First-principles data

At the HSE06 hybrid DFT level, Mn migration by the interstitial mechanism in ZrSiO4 [I41/amd] (path: the lowest for long-range travel along one line, charge 0) (remark: the supercell may bias an open shell's anisotropy; an unconfirmed saddle; not checked against measurements) shows a lowest eigenvalue of the saddle-point elastic dipole tensor relative to the orientation-averaged ground state (positive for lattice expansion) of -5.8 eV, a middle eigenvalue of ΔP = P_saddle − ⟨P_ground state⟩, with ⟨ ⟩ the average over orientations (positive for lattice expansion) of -0.9 eV and a maximum eigenvalue of the elastic dipole difference P_saddle − ⟨P_gs⟩, with ⟨ ⟩ the average over orientations (positive = expansive) of 0.9 eV. According to r2SCAN meta-GGA, hafnium hopping between interstitial positions in cubic calcium difluoride (path: the lowest for long-range travel, charge +2) (remark: a rival form or path lies close; the supercell may bias an open shell's anisotropy; not checked against measurements) has a lowest eigenvalue of the saddle-point elastic dipole tensor relative to the orientation-averaged ground state (positive for lattice expansion) of -1.4 eV, a middle eigenvalue of ΔP = P_saddle − ⟨P_ground state⟩, with ⟨ ⟩ the average over orientations (positive for lattice expansion) of 8.0 eV and a maximum eigenvalue of the elastic dipole difference P_saddle − ⟨P_gs⟩, with ⟨ ⟩ the average over orientations (positive = expansive) of 12.1 eV. At the r2SCAN meta-GGA level, gold hopping between interstitial positions in cubic indium monophosphide [F-43m] (path: the lowest for long-range travel, charge +1) (remark: a rival form or path lies close; this method missed its lab check) shows a lowest eigenvalue of the saddle-point elastic dipole tensor relative to the orientation-averaged ground state (positive for lattice expansion) of -2.6 eV, a middle eigenvalue of ΔP = P_saddle − ⟨P_ground state⟩, with ⟨ ⟩ the average over orientations (positive for lattice expansion) of -1.2 eV and a maximum eigenvalue of the elastic dipole difference P_saddle − ⟨P_gs⟩, with ⟨ ⟩ the average over orientations (positive = expansive) of 1.4 eV. According to r2SCAN meta-GGA, diffusion of the Be_Al-Vac_Al complex in theta-aluminum(III) oxide (path: the lowest for long-range travel along one line, charge -4) (remark: the pair may not be bound; a rival form or path lies close; not checked against measurements) has a lowest eigenvalue of the saddle-point elastic dipole tensor relative to the orientation-averaged ground state (positive for lattice expansion) of -3.9 eV, a middle eigenvalue of ΔP = P_saddle − ⟨P_ground state⟩, with ⟨ ⟩ the average over orientations (positive for lattice expansion) of -0.1 eV and a maximum eigenvalue of the elastic dipole difference P_saddle − ⟨P_gs⟩, with ⟨ ⟩ the average over orientations (positive = expansive) of 24.8 eV. At the DFT (PBEsol) level, zinc hopping between interstitial positions in cubic scandium sesquioxide (path: the lowest for long-range travel, charge +2) (remark: not checked against measurements) shows a lowest eigenvalue of the saddle-point elastic dipole tensor relative to the orientation-averaged ground state (positive for lattice expansion) of -1.5 eV, a middle eigenvalue of ΔP = P_saddle − ⟨P_ground state⟩, with ⟨ ⟩ the average over orientations (positive for lattice expansion) of 8.4 eV and a maximum eigenvalue of the elastic dipole difference P_saddle − ⟨P_gs⟩, with ⟨ ⟩ the average over orientations (positive = expansive) of 10.1 eV. At the HSE06 hybrid DFT level, vanadium hopping between interstitial positions in rutile tin(IV) oxide (path: the lowest for long-range travel along one line, charge +4) (remark: the supercell may bias an open shell's anisotropy; not checked against measurements) shows a lowest eigenvalue of the saddle-point elastic dipole tensor relative to the orientation-averaged ground state (positive for lattice expansion) of 3.5 eV, a middle eigenvalue of ΔP = P_saddle − ⟨P_ground state⟩, with ⟨ ⟩ the average over orientations (positive for lattice expansion) of 4.6 eV and a maximum eigenvalue of the elastic dipole difference P_saddle − ⟨P_gs⟩, with ⟨ ⟩ the average over orientations (positive = expansive) of 4.6 eV.